Computed values

Formula & Space group & System & Method & Remark & ω$_{max}$(Γ) [cm-1] \\
\hline
tetragonal As2 Cs1 Mg4 P1 & P4/mmm & 3 GPa & DFT (LDA) & without LO-TO splitting & 339 \\
SrAgCuZn & R3m & - & DFT-PBEsol & without LO-TO splitting & 194 \\
monoclinic Cl1 F1 O6 Sc2 Te2 & Pm & - & DFT-PBEsol & without LO-TO splitting & 811 \\
trigonal Al1 Cl1 S1 & P3m1 & +1.5% [1-100] uniaxial strain & DFT (LDA) & without LO-TO splitting & 575 \\
monoclinic Ca1 Se7 Y4 & Cm & - & PET-OMat-S (machine-learned potential) & without LO-TO splitting & 225 \\
GaTaO4 & Cmmm & - & HISS & without LO-TO splitting & 878 \\
TiWCrC3 & P3m1 & - & DFT-HSE06 & without LO-TO splitting & 724 \\
NbIr & P4/mmm & +0.8% biaxial strain in the (110) plane & N12 & without LO-TO splitting & 198 \\
trigonal Mo3 S7 Sn1 Te1 & P3m1 & -0.5% [1-100] uniaxial strain & rVV10 & without LO-TO splitting & 416 \\
rhombohedral Ba2 Mn2 O8 Sr1 & R-3m & (0001) biaxial strain, ε = +0.75% & DFT-r2SCAN & without LO-TO splitting & 875 \\
tetragonal ordered KMg$_{0.5}$Cd$_{0.5}$Bi & P-4m2 & - & DFT-r2SCAN & without LO-TO splitting & 223 \\
monoclinic As2 P1 S3 Sc6 & C2/m & - & PET-OMAD-S (machine-learned potential) & without LO-TO splitting & 343 \\